{"formula": "Rb3Lu(AsO4)2", "sg": "P-3m1", "xc": "r2SCAN meta-GGA", "electron effective mass [m_e]": 0.44}
{"formula": "C17H16N2S", "sg": "P-1", "xc": "r2SCAN+rVV10", "electron effective mass [m_e]": 4.40}
{"formula": "Fr2IrCl6", "sg": "Fm-3m", "xc": "r2SCAN+rVV10", "electron effective mass [m_e]": 2.70}
{"formula": "bismuth oxysulfide", "sg": "C2/c", "xc": "r2SCAN meta-GGA", "electron effective mass [m_e]": 0.54}
{"formula": "Na3LiPu2O6", "sg": "C2/m", "xc": "r2SCAN meta-GGA", "electron effective mass [m_e]": 9.80}
{"formula": "Rb2Tl2PdO6", "sg": "C2/m", "xc": "r2SCAN meta-GGA", "electron effective mass [m_e]": 0.56}
{"formula": "CuPdScO4", "sg": "Imma", "xc": "r2SCAN meta-GGA", "electron effective mass [m_e]": 0.95}
{"formula": "InGaN2", "sg": "I-42d", "xc": "r2SCAN meta-GGA", "electron effective mass [m_e]": 0.10}
{"formula": "Na4InIr3S8", "sg": "R-3m", "xc": "r2SCAN meta-GGA", "electron effective mass [m_e]": 0.49}
{"formula": "ScAm2NbO7", "sg": "Imma", "xc": "r2SCAN meta-GGA", "electron effective mass [m_e]": 13.00}
{"formula": "C15H12O4", "sg": "P2_1", "xc": "r2SCAN+rVV10", "electron effective mass [m_e]": 13.00}
{"formula": "CeGdCu2O2Te2", "sg": "P4mm", "xc": "r2SCAN meta-GGA", "electron effective mass [m_e]": 1.70}
{"formula": "ScPuI6", "sg": "C2/m", "xc": "r2SCAN+rVV10", "electron effective mass [m_e]": 42.00}
{"formula": "RbPSe2S", "sg": "Immm", "xc": "r2SCAN+rVV10", "electron effective mass [m_e]": 0.80}
{"formula": "KH2PO2", "sg": "C2/c", "xc": "r2SCAN meta-GGA", "electron effective mass [m_e]": 1.20}
{"formula": "NdGdCu2O2S2", "sg": "P4mm", "xc": "r2SCAN meta-GGA", "electron effective mass [m_e]": 0.41}